## LaCuSe2 [P21/c], negative charge carriers (e⁻)
HSE06 + SOC results
maximum power factor divided by relaxation time at 300 K: 3.9 ×10¹⁰ W/(m K² s)
maximum power factor divided by relaxation time at 600 K: 13 ×10¹⁰ W/(m K² s)
maximum power factor divided by relaxation time at 900 K: 25 ×10¹⁰ W/(m K² s)